DFT results

PBE run on ordered Mg₂Si₀.₅Ge₀.₅ (P4/mmm), (101) surface plane, 3.6 Å thick finished: surface energy = 0.63 J m⁻²
r2SCAN run on Nb₂RuPt intermetallic (P4/mmm), (110) surface plane, 4.0 Å thick finished: surface energy = 2.40 J m⁻²
PBEsol run on cobalt nickel cadmium germanide (CoNiCdGe) (P4mm), (110) surface plane, 8.0 Å thick finished: surface energy = 1.25 J m⁻²
PBEsol run on SnGeTe2 (P4/mmm), (110) surface, 9.1 Å film finished: surface energy = 0.28 J m⁻²
MEAM (force field) run on CoPt intermetallic (C2/m), (001) surface plane, 4.4 Å thick finished: surface energy = 2.39 J m⁻²
MACE-MPA-0+D3(BJ) (machine-learned potential) run on MgAgAs-type ScAuSn, (110) surface plane, 11.5 Å thick finished: surface energy = 1.47 J m⁻²
RPBE run on titanium niobium silicide (TiNbSi₄) (Amm2), (010) surface plane, 7.0 Å thick (remark: doubtful: it includes the strain energy of another functional's geometry) finished: surface energy = 1.61 J m⁻²
PET-OMat-S (machine-learned potential) run on cobalt palladium germanide (CoPdGe₂) (Pmn2₁), (100) surface plane, 10.2 Å thick finished: surface energy = 1.25 J m⁻²
LDA run on InGa3AlP5 (R3m), (11-20) surface, 7.8 Å film (remark: doubtful: it includes the strain energy of another functional's geometry) finished: surface energy = 0.90 J m⁻²
PBEsol run on titanium molybdenum carbide (TiMoC) (I4̄m2), (100) surface plane, 8.5 Å thick finished: surface energy = 2.39 J m⁻²
PBE run on niobium titanium nitride (NbTiN₂) (P3m1), (112̄0) surface plane, 9.6 Å thick finished: surface energy = 1.24 J m⁻²
PBE run on Lu2Pt2BiSb (R3m), (11-20) surface, 6.9 Å film (remark: doubtful: it includes the strain energy of another functional's geometry) finished: surface energy = 1.16 J m⁻²
optB88-vdW run on B₂NP (R3m), (112̄0) surface plane, 8.7 Å thick (remark: doubtful: it includes the strain energy of another functional's geometry) finished: surface energy = 0.61 J m⁻²
PBEsol run on MoN (P63/mmc), (10-10) surface, 4.9 Å film finished: surface energy = 2.20 J m⁻²
PBEsol run on TlAlSSe (R3m), (112̄0) surface plane, 7.3 Å thick finished: surface energy = 0.22 J m⁻²
PET-OMat-S (machine-learned potential) run on ordered Hg₀.₅Zn₀.₅S (P3m1), (112̄0) surface plane, 7.9 Å thick finished: surface energy = 0.17 J m⁻²
LDA run on yttrium orthoaluminate (R3̄c), (112̄0) surface plane, 5.3 Å thick (remark: doubtful: it includes the strain energy of another functional's geometry) finished: surface energy = 1.68 J m⁻²
PBEsol run on yttrium indium nitride (YInN₂) (P4/nmm), (100) surface plane, 6.9 Å thick (remark: doubtful: it includes the strain energy of another functional's geometry) finished: surface energy = 1.86 J m⁻²
r²SCAN+SOC run on HfPdBi intermetallic (I4mm), (110) surface plane, 11.9 Å thick (remark: doubtful: it includes the strain energy of another functional's geometry) finished: surface energy = 1.01 J m⁻²
r2SCAN run on monoclinic cobalt monogermanide (C2/m), (100) surface plane, 11.4 Å thick (remark: doubtful: it includes the strain energy of another functional's geometry) finished: surface energy = 1.84 J m⁻²
PBEsol run on L10 NiFe (P4/mmm), (110) surface, 3.5 Å film finished: surface energy = 2.73 J m⁻²
PBEsol run on ordered Ga₀.₅Al₀.₅ (Cm), (010) surface plane, 5.9 Å thick finished: surface energy = 0.86 J m⁻²
PBE run on PbSi₂C₃ (Imm2), (100) surface plane, 4.9 Å thick finished: surface energy = 1.79 J m⁻²
PBEsol run on BaAg2SnSe4 (I222), (001) surface, 4.3 Å film (remark: doubtful: it includes the strain energy of another functional's geometry) finished: surface energy = 0.33 J m⁻²